Fe-Co compound Fe4Co [Fmmm], +1% uniaxial strain along [010]
functional: MEAM (force field)
energy relative to the unstrained structure: 0.786 meV/atom
uniaxial tensile stress (negative in compression): 2.186 GPa

ordered Sn0.25Si0.75 [P-4m2], +2% biaxial strain in the (110) plane
functional: DFT (PBE)
energy relative to the unstrained structure: 7.099 meV/atom
⟨σ_∥⟩ (tension positive): 2.381 GPa

zirconium molybdenum nitride (ZrMo2N3) [P6_322], -2.4% biaxial strain in the (11-20) plane
functional: PET-OMat-S (machine-learned potential)
energy relative to the unstrained structure: 20.41 meV/atom
⟨σ_∥⟩ (tension positive): -12.50 GPa

indium gallium aluminum oxide (In2GaAlO6) [P-6m2], +2.25% uniaxial strain along [0001]
functional: DFT (PBEsol)
energy relative to the unstrained structure: 3.558 meV/atom
uniaxial tensile stress (negative in compression): 4.784 GPa

Fe5Ni [C2/m], +2.4% uniaxial strain along [010]
functional: PET-OMat-S (machine-learned potential)
energy relative to the unstrained structure: 1.535 meV/atom
uniaxial tensile stress (negative in compression): 1.718 GPa

titanium(IV) oxide (anatase), +2.4% biaxial strain in the (001) plane, other dimensions held
functional: GFN1-xTB (tight binding)
energy relative to the unstrained structure: 12.17 meV/atom
⟨σ_∥⟩ (tension positive): 7.430 GPa

Sb2 Se1 Te2, two-dimensional (2D) nanosheet, +0.75% biaxial strain in its plane
functional: PET-OMat-S (machine-learned potential)
energy relative to the unstrained structure: 0.766 meV/atom
average in-plane stress σ_2D (+ tensile, − compressive): 0.509 N/m

β-carborundum, +2.4% uniaxial strain along [110]
functional: Tersoff (force field)
energy relative to the unstrained structure: 8.879 meV/atom
uniaxial tensile stress (negative in compression): 11.66 GPa

rock-salt rubidium chloride [Fm-3m], +3% biaxial strain in the (001) plane, other dimensions held
functional: DFT (PBEsol)
energy relative to the unstrained structure: 7.035 meV/atom
⟨σ_∥⟩ (tension positive): 1.059 GPa

Bi1 S4 Sb1 Tl2 [C2/m], +1.5% shear strain between [100] and [010]
functional: PET-OMAD-S (machine-learned potential)
energy relative to the unstrained structure: 0.636 meV/atom
σ_shear: 0.530 GPa

Sr2InTaO6 [C2/m], +3% biaxial strain in the (100) plane, other dimensions held
functional: DFT (PBEsol)
energy relative to the unstrained structure: 25.52 meV/atom
⟨σ_∥⟩ (tension positive): 9.699 GPa

Ge2 S2 Se1 Te1, two-dimensional (2D) nanosheet, +1.6% biaxial strain in its plane
functional: MACE-MPA-0 (machine-learned potential)
energy relative to the unstrained structure: 5.374 meV/atom
average in-plane stress σ_2D (+ tensile, − compressive): 1.430 N/m

barium tin titanium oxide (Ba3Sn2TiO9) [P4/mmm], +0.8% biaxial strain in the (100) plane
functional: rigid-ion Morse (force field)
energy relative to the unstrained structure: 1.457 meV/atom
⟨σ_∥⟩ (tension positive): 2.106 GPa

yttrium scandium gallium nitride (YScGaN3) [Cm], +4.5% biaxial strain in the (001) plane, other dimensions held
functional: PET-MAD-S 1.6+D3(BJ) (machine-learned potential)
energy relative to the unstrained structure: 55.70 meV/atom
⟨σ_∥⟩ (tension positive): 13.92 GPa

Co3NiSi4 [R3], +1.5% biaxial strain in the (0001) plane
functional: GFN1-xTB (tight binding)
energy relative to the unstrained structure: 3.891 meV/atom
⟨σ_∥⟩ (tension positive): 3.269 GPa

zinc-blende gallium monoarsenide [F-43m], +2% biaxial strain in the (001) plane
functional: DFT-LDA
energy relative to the unstrained structure: 6.409 meV/atom
⟨σ_∥⟩ (tension positive): 2.260 GPa